Cu incorporated on the Si sublattice in chalcopyrite cadmium silicon diphosphide (1 in 10) was studied in LDA (remark: doubtful: it includes the strain energy of another functional's geometry), where its substitution energy equals 2.32 eV.

Within r²SCAN, N incorporated on the O sublattice in CsZn₂BO₃Cl₂ (R32, No. 155) (1 in 12) is found to have a substitution energy of 4.57 eV.

Lu incorporated on the Pu sublattice in NaCl-type plutonium telluride (1 in 16) was studied in GGA-PBEsol (remark: doubtful), where its substitution energy equals 0.08 eV.

Si substituting for Ge (site 2 of 3) in Y2AgNi3Ge4 (C222) (1 in 12) was studied in r²SCAN (remark: doubtful: it includes the strain energy of another functional's geometry), where its substitution energy equals -0.34 eV.

Au substituting for Co in HfCoSi (Pnma) (1 in 8) was studied in r²SCAN, where its substitution energy equals 0.79 eV.

Within r²SCAN, Te substituting for Se (site 1 of 2) in La6SnP2Se3 (P-1) (1 in 9) is found to have a substitution energy of 1.04 eV.

Within GGA-PBEsol, Sb incorporated on the As sublattice (site 2 of 6) in In₇PAs₆ (P1, No. 1) (1 in 12) is found to have a substitution energy of 0.38 eV.

Within r²SCAN, Br incorporated on the Se sublattice (6-fold site) in Ba₃MgY₃Se₈ (R3̄m, No. 166) (1 in 16) (remark: doubtful) is found to have a substitution energy of 1.32 eV.